Calculated properties

[GGA-PBE] ScGaN2 (P4/mmm), +1.6% uniaxial strain along [110]: mean strain normal to the load axis = -0.427 %
[GGA-PBEsol] tetragonal molybdenum monoboride, [110] axis strained uniaxially by +1%: mean strain normal to the load axis = -0.207 %
[r²SCAN+D3(BJ)] W4S3Se5 (P3m1), +1.5% uniaxial strain along [0001]: mean strain normal to the load axis = -0.051 %
[GGA-PBE] LiCu₂P₂ (I4/mmm, no. 139), [001] axis strained uniaxially by -1.2% (remark: doubtful): mean strain normal to the load axis = 0.265 %